DFT results

| crystal | case | theory | remark | band composition (share of the assigned motion) [%] |
|---|---|---|---|---|
| α-cristobalite SiO₂(101) surface with 4.9 single silanol groups per nm² | band of the bend of OH bonded to Si (mixed with the Si-O stretch of OH bonded to Si; motion of the slab's own bonds; one mode per cell) at the reacting site before the step O-H* + Hf(NEtMe)4 → O-Hf(NEtMe)3* + HNEtMe, 1.6 nm² cell | r²SCAN+rVV10 | - | 61 |
| hydroxylated α-Al₂O₃(0001) surface with 15.3 bridging OH groups per nm² | band of the Si-N stretch of N bonded to two C and Si (one mode per cell) at the reacting site before the step O-H* + O-SiMe2(NMe2)* → (O)2SiMe2* + HNMe2 (earlier: SiMe2(NMe2)2 binds at O-H and loses NMe2 as HNMe2), 1.4 nm² cell | r²SCAN+rVV10 | less sure, as it couples to atoms that were held | 28 |